Simulation summary

formula, symmetry, method, E_form [eV atom⁻¹]
monoclinic Sr₂PtZn₂, No. 12, r2SCAN, -0.5
tetragonal Zr₂TiPd, No. 123, r2SCAN, -0.3
trigonal ordered Ba₀.₅Sr₀.₅ZnIn, No. 164, r2SCAN, -0.4
trigonal TlIrIO₆, No. 149, r2SCAN, -0.6
YPoI, Pmmn, r2SCAN+rVV10, -1.5
orthorhombic Li₈Sb₂Se, No. 71, r2SCAN, -0.9
hexagonal Sr₃Te₂O₉, No. 194, r2SCAN, -2.1
tetragonal ordered Rb₀.₂K₀.₈Br, No. 139, r2SCAN+rVV10, -2.0
triclinic C₉H₇ClN₂, No. 2, r2SCAN+rVV10, 0.0
Ca2Pd, I4/mcm, r2SCAN, -0.5
orthorhombic V₁₂ZnSn₃, No. 47, r2SCAN, -0.1
hexagonal ordered V₂Ge₀.₅Si₀.₅N, No. 187, r2SCAN, -0.8
VZn2, Cmcm, r2SCAN, -0.1
BaHf4(PO4)6, R-3, r2SCAN, -3.1
tetragonal HfTiPdCu, No. 99, r2SCAN, -0.4
tetragonal Cs₄PuS₄, No. 121, r2SCAN+rVV10, -1.5
ScZnSn2, P4/mmm, r2SCAN, -0.3
trigonal BaSbAsO₆, No. 149, r2SCAN, -2.0
orthorhombic Sr₂Pt₂Ga, No. 71, r2SCAN, -0.9
tetragonal CrFeAl₄, No. 123, r2SCAN, -0.2
tetragonal BaCaMg₂Pd, No. 123, r2SCAN, -0.3
trigonal BiNiIO₆, No. 163, r2SCAN, -0.8
2Ha-TaSe₂, -, r2SCAN+rVV10, -0.9
K2Fe2O(AsO4)2, Pnma, r2SCAN+U, -1.8